First-principles data

SrTaNO2 in #99 / SevenNet-l3i5 (machine-learned potential) / Voigt–Reuss–Hill shear modulus 75.22 GPa / VRH Young's modulus 190.2 GPa / second-order elastic constant C11 328.1 GPa / second-order elastic constant C12 103.8 GPa / second-order elastic constant C13 95.33 GPa / second-order elastic constant C33 121.3 GPa
K2YBiSe3S in Pm / PET-OMat-S (machine-learned potential) / Voigt–Reuss–Hill shear modulus 21.91 GPa / VRH Young's modulus 54.36 GPa / maximum phonon frequency at Γ (simulation cell) 222.2 1/cm / mixing energy relative to K2YBiS4 and K2YBiSe4 in the P2/m structure 1.07 meV/atom / Poisson's ratio (Hill) 0.240 / longitudinal sound velocity vl (polycrystalline) 3.768 km/s
Zn2Cd4Te5Se in #8 / PET-MAD-S 1.6 (machine-learned potential) / Voigt–Reuss–Hill shear modulus 14.99 GPa / VRH Young's modulus 40.18 GPa / maximum phonon frequency at Γ (simulation cell) 198.0 1/cm / mixing energy relative to Cd6Te5Se and Zn6Te5Se in the Cm structure 7.170 meV/atom / Poisson's ratio (Hill) 0.340 / longitudinal sound velocity vl (polycrystalline) 3.307 km/s
Sc2NiAl8 in #123 / MACE-MPA-0 (machine-learned potential) / Voigt–Reuss–Hill shear modulus 67.19 GPa / VRH Young's modulus 165.4 GPa / second-order elastic constant C11 183.9 GPa / second-order elastic constant C12 53.94 GPa / second-order elastic constant C13 65.48 GPa / second-order elastic constant C33 185.2 GPa
SiSe2 in Cc / DFT (PBEsol) / Voigt–Reuss–Hill shear modulus 13.90 GPa / VRH Young's modulus 33.79 GPa / Poisson's ratio (Hill) 0.216 / longitudinal sound velocity vl (polycrystalline) 3.164 km/s / transverse wave speed cT in a polycrystalline solid 1.905 km/s
In4NSb2As in #8 / MACE-MPA-0 (machine-learned potential) / Voigt–Reuss–Hill shear modulus 18.99 GPa / VRH Young's modulus 50.78 GPa / maximum phonon frequency at Γ (simulation cell) 439.9 1/cm / Poisson's ratio (Hill) 0.337 / empirically predicted hardness HV 2.867 GPa / longitudinal sound velocity vl (polycrystalline) 3.648 km/s
HfSi3C4 in #115 / GFN1-xTB (tight binding) (remark: doubtful: the cell is unstable against strain in DFT) / Voigt–Reuss–Hill shear modulus 53.73 GPa / VRH Young's modulus 145.5 GPa / second-order elastic constant C11 335.0 GPa / second-order elastic constant C12 59.67 GPa / second-order elastic constant C13 118.5 GPa / second-order elastic constant C33 239.0 GPa
Se4O9 in #148 / MACE-MPA-0+D3(BJ) (machine-learned potential) / Voigt–Reuss–Hill shear modulus 20.57 GPa / VRH Young's modulus 51.24 GPa / second-order elastic constant C11 84.23 GPa / second-order elastic constant C12 25.60 GPa / second-order elastic constant C13 12.48 GPa / second-order elastic constant C33 48.04 GPa